First-principles data

| crystal | case | method | remark | result |
|---|---|---|---|---|
| the reaction NH3* → NH2* + H* on Mo(321) precovered with 9.0 C per nm² | 1.11 nm² cell | RPBE//rev-vdW-DF2 | the surface itself rearranges; the search may have missed a lower arrangement of the layer; may include a further rebuilding of the surface; any barrier to entering the layer is left out | TS energy vs. gas-phase reactant 0.25 eV |
| breakdown of RhCl(CO) already adsorbed on Al/Rh-terminated RhAl(110) into RhCl* and CO* | - | rev-vdW-DF2 | this method missed its lab check | forward activation barrier from the adsorbed reactant 0.88 eV |
| neutral Ti atom interacting with a neutral Se atom in vacuum | lowest-energy spin-unrestricted solution found | scalar-relativistic r2SCAN | - | number of unpaired electrons (nα − nβ) at r = 0.25 Å 0.00; number of unpaired electrons (nα − nβ) at r = 0.3 Å 0.00; number of unpaired electrons (nα − nβ) at r = 0.35 Å 0.00; number of unpaired electrons (nα − nβ) at r = 0.4 Å 0.00; number of unpaired electrons (nα − nβ) at r = 0.45 Å 0.00; number of unpaired electrons (nα − nβ) at r = 0.5 Å 0.00 |
| amorphous In-Ga-Zn-O (In:Ga:Zn = 1:1:2) | In atom (bonded to 6 O at 2.12 to 2.50 Å), quenched sample no. 4, free of defects | r2SCAN | such values missed their lab check, which had only other elements; a learned potential made the glass | ¹¹⁵In C_Q 140 MHz; asymmetry ηQ of the quadrupole coupling tensor 0.50 |